DFT results

We ran LAK on r2SCAN geometries on a Ga atom (bonded to 4 O at 1.78 to 1.93 Å) in amorphous InGaZnO4 of low density (4.75 g/cm³) (defect-free, quenched sample 3) (remark: such values missed their lab check; a learned potential made the glass) and found that its NQCC C_Q for Ga-71 is 25.4 MHz.

When gaseous SiH3(CF3) (name: (trifluoromethyl)silane) is calculated with B2GP-PLYP-D3(BJ)//ωB97X-D3(BJ) (remark: not checked against measurements), the VIE is 12.30 eV.

We ran ωB97M-V//ωB97X-D3(BJ) on the gas-phase dissociation BCl3(py) → BCl2(py) + Cl (py: pyridine) (remark: not checked against measurements) and found that its bond strength (BDE, 0 K) is 3.72 eV.

When an isolated pair of neutral Fe and Cu atoms (lowest electronic state found, spin-unrestricted) is calculated with scalar-relativistic MP2 (remark: less sure, as one determinant describes the pair poorly; unlike r2SCAN's), the net number of unpaired electrons at 1 Å is 1.

We ran LAK on r2SCAN geometries on an O atom (neighbours Ga at 1.82 Å (which has 4 O), Ga at 1.86 Å (3 O), Zn at 2.00 Å (4 O); 2.72 Å from the defect) at an O vacancy (charge +1; the missing O was bonded to 2 Ga and 1 Zn; nearest metals Ga at 1.9 Å, Zn at 2.3 Å, Ga at 2.4 Å, Ga at 2.9 Å and Ga at 3.3 Å) in non-crystalline Ga-Zn oxide of metal composition Ga:Zn = 2:1 (remark: not checked against measurements; a learned potential made the glass; this form is never the stable one in HSE06) and found that its A_iso(¹⁷O) is -76.0 MHz, its ¹⁷O hyperfine principal value (smallest in magnitude) is -63.0 MHz, its principal ¹⁷O HFCC (middle in magnitude) is -63.0 MHz and its ¹⁷O hyperfine tensor eigenvalue of greatest magnitude is -101 MHz.

We ran scalar-relativistic MP2 on the isolated neutral C–P diatomic system (lowest electronic state found, relative to the separate atoms) (remark: not checked against measurements) and found that its pair interaction energy at an interatomic distance of 0.07 Å is 11624.9 eV, its pair interaction energy at an interatomic distance of 0.1 Å is 6895.0 eV, its pair interaction energy at an interatomic distance of 0.125 Å is 4847.3 eV, its pair interaction energy at an interatomic distance of 0.15 Å is 3588.3 eV, its pair interaction energy at an interatomic distance of 0.2 Å is 2183.6 eV and its pair interaction energy at an interatomic distance of 0.25 Å is 1432.9 eV.

When SiH2I2 adsorbed on bare copper(111) (0.88 nm² cell) is calculated with optB88-vdW//r2SCAN+rVV10 (remark: not checked against measurements; the adsorbed molecule has a nearly broken bond), the adsorption energy for molecular (undissociated) adsorption, negative if favorable is -1.96 eV.

When an isolated pair of neutral Ni and Lu atoms (lowest electronic state found, positive if the Lu end is positive) is calculated with scalar-relativistic r2SCAN, the dipole moment at R = 0.3 Å is -0.67 D, the dipole moment at R = 0.35 Å is 0.03 D, the dipole moment at R = 0.4 Å is -0.50 D, the dipole moment at R = 0.45 Å is 1.07 D, the dipole moment at R = 0.5 Å is 0.83 D and the dipole moment at R = 0.6 Å is 3.11 D.

When Al(CH3CH(CH3)O)I2(ads) on Al3Ti(110) with outermost Al layer is calculated with rev-vdW-DF2 (remark: this method missed its lab check), the adsorption energy (negative values indicate binding) is -2.93 eV and the formation energy with Al(s), CH4(g), H2O(g), HI(g) and H2(g) as reference species is -3.42 eV.

When Cl_O in amorphous In-Zn oxide (In:Zn = 2:1) (at an O site originally bonded to In at 2.07 Å, In at 2.15 Å, In at 2.23 Å, In at 2.52 Å, Fermi level at the conduction band minimum, against ½Cl2 and ½O2) is calculated with HISS (remark: a learned potential made the glass; not checked against measurements; one site in one model; includes a lasting rearrangement of the glass), the defect formation energy, q = +1 is 1.36 eV.

When an O atom (bonded to 3 In at 2.06 to 2.19 Å) in amorphous multicomponent oxide with In, Ga and Zn cations in a mole ratio of 4:1:1 (defect-free, quenched sample 4) is calculated with LAK on r2SCAN geometries (remark: such values missed their lab check; a learned potential made the glass), the nuclear quadrupole coupling constant C_Q of ¹⁷O is 4.66 MHz.

We ran binary-encounter-Bethe (BEB) theory on Hartree-Fock orbitals with an ωB97M-V threshold on gaseous SiH3 (name: silyl radical) (remark: not checked against measurements) and found that its total electron ionization cross section at 70 eV is 4.79 Å², its total electron ionization cross section at 100 eV is 4.38 Å², its total electron ionization cross section at 200 eV is 3.18 Å², its total electron ionization cross section at 500 eV is 1.74 Å² and its total electron ionization cross section at 1000 eV is 1.02 Å².

We ran r2SCAN+rVV10 on (2,4-dimethylpentadienyl)(ethylcyclopentadienyl)ruthenium adsorbed on bare Cu2O(111) (coverage 0.81 per nm², intact) (remark: the surface is metastable, as it has a lower form) and found that its d_min(Ru_ads-Cu_surf) is 2.71 Å, its d_min(C_ads-Cu_surf) is 2.09 Å, its largest change in Ru-C bond length on adsorption is 0.140 Å and its largest change in C-H bond length on adsorption is 0.011 Å.

When a single Co adatom on W(1 ML, pseudomorphic)/Ru(0001) is calculated with PBEsol (remark: not checked against measurements; functionals disagree on its spin; the added element's arrangement is assumed), the Ea for hopping along the fast-diffusion direction is 0.267 eV.

We ran r2SCAN on r2SCAN+rVV10 geometries on an F atom (bonded to C; one of 6 alike) of intact adsorbed hexafluoroacetylacetone (enol) on clean (111) surface of rhodium (coverage 1.01 per nm²) and found that its F Bader charge (ground state) is -0.67 e, its net Bader charge of the core-ionized fluorine atom, core-hole charge included is 0.04 e, its adsorbate Bader electron gain in the core-hole state (overstates charge transfer) is 0.49 and its max–min spread in initial-state F 1s chemical shifts among like atoms is 0.68 eV.

When SiH2Cl2 adsorbed on Si-terminated C49-TiSi2(021) (axes a < c < b) is calculated with rev-vdW-DF2 (remark: some starts fell apart, so it may be short-lived), the Cl–Si bond distance in the adsorbate is 2.06 Å and the Si–H bond distance in the adsorbate is 1.48 Å.

We ran r²SCAN on N_O in amorphous In-Zn oxide (In:Zn = 1:2) (at an O site originally bonded to Zn at 1.88 Å, Zn at 1.92 Å, Zn at 1.94 Å, Zn at 2.12 Å) (remark: a learned potential made the glass; not checked against measurements, and a related check on crystals missed; one site in one model; in a larger cell the conduction band may take its electrons) and found that its ε(+1/-1) − Ev is 0.69 eV.

When interstitial H near the orthorhombic HfO2(100)/amorphous SiO2 interface (0.8 Å into the amorphous SiO2 from interface 2, bonded to 1 O at charge +1, bonded to 2 Hf at charge -1) is calculated with HISS (remark: one site in one model; its depth differs with its charge; the same calculation in HSE06 missed its lab check), the CTL (+1/-1) relative to the o-HfO2 VBM is 5.45 eV.

We ran ωB97M-V//ωB97X-D3(BJ) on the gas-phase dissociation AlCl2(NMe3)⁺ → AlCl2 + NMe3⁺ (remark: not checked against measurements) and found that its fragmentation energy at 0 K is 3.44 eV.

We ran CCSD(T)//ωB97X-D3(BJ) on the gas-phase dissociation BuPO3H2 → CH3CH2CH2CH2PO2OH + H (parent molecule: butylphosphonic acid) (remark: not checked against measurements) and found that its bond strength (BDE, 0 K) is 4.91 eV.

We ran HSE06 on r2SCAN+rVV10 geometries on a 5-layer stack of WS2 in AbA BcB CbC BaB AcA stacking (sites lettered from the bottom, anions in capitals) (remark: not checked against measurements) and found that its V_2 − V_1 (mean electrostatic potential at each layer's atoms, layers numbered from the bottom) is -42.0 mV, its V_3 − V_2 (mean electrostatic potential at each layer's atoms, layers numbered from the bottom) is -0.2 mV, its V_4 − V_3 (mean electrostatic potential at each layer's atoms, layers numbered from the bottom) is -49.3 mV and its V_5 − V_4 (mean electrostatic potential at each layer's atoms, layers numbered from the bottom) is -54.8 mV.

When monolayer PtS2 on a polar monolayer of α-In2Se3 (2×2 on √3×√3 cells, rotated by 30°, the polar layer strained to fit, the polar layer's dipole away from PtS2, which lies on its sixfold side) is calculated with optB86b-vdW (remark: not checked against measurements), the valence band maximum of PtS2 relative to the vacuum level below the polar layer is -5.138 eV.

We ran r2SCAN + one-dimensional multiphonon theory with HSE06 coupling on a N interstitial in 4H-SiC (net spin 1 μB at charge 0 and 0 μB at charge -1, in a metastable form at charge 0) (remark: other routes probably dominate; depends on where the coupling is taken; such values missed their lab check badly, and real capture can be far faster) and found that its direct NMP hole capture cross section, 300 K, charge state -1 is 3.6e-16 cm².

When an As atom occupying an Al lattice site in wurtzite AlN [No. 186] (charge 0) is calculated with r²SCAN (remark: such values missed their lab check, which had only other elements), the initial-state Al 2p BE shift vs. the perfect crystal (avg. of 6 atoms, 3.1 Å from defect center) is 0.28 eV, the initial-state Al 2p core-level binding energy shift relative to the pristine crystal, averaged over 3 atoms at 3.2 Å from the defect center (lower value of 2 inequivalent site types at that distance) is -0.31 eV, the initial-state ΔEB(Al 2p) w.r.t. perfect crystal (avg. of 2 atoms at r = 3.2 Å from defect center, higher-valued of 2 site types at this r) is 0.08 eV and the initial-state Al 2p core-level binding energy shift relative to the pristine crystal for an atom 4.7 Å from the defect center is -0.19 eV.